Task: estimate the PBEsol result for the PtCuAl(11-20) surface (space group P-3m1) (4.2 Å thin film).
Answer: surface energy 1.6 J/m2

Q: What does PBEsol give for Ni7PtSi4 (space group I-42m)?
A: The volume is 13 Å³/atom.